DFT results

Q: What does r2SCAN (Freysoldt) give for three-coordinated O vacancy next to the Sr dopant in the polar phase of HfO2 (Δμ(O) = −4.5 eV)?
A: The first-electron thermal trap depth below the CBM is 1.47 eV, the optical trap depth of the first electron is 2.50 eV, the correlation energy U of the defect center is 0.654 eV and the Eb is 2.52 eV.

Task: estimate the r2SCAN meta-GGA result for the (112) surface plane of tetragonal Ir3Si in I4/mcm, #140.
Answer: surface energy 2.73 J m-2

Q: What does r2SCAN meta-GGA give for the (001) surface of CeNi2Si2 in I4/mmm?
A: The surface energy is 1.74 J m-2.

Task: estimate the r2SCAN+rVV10 result for orthorhombic HfZr in Pmma, #51.
Answer: magnetic moment 0.00 μ_B/atom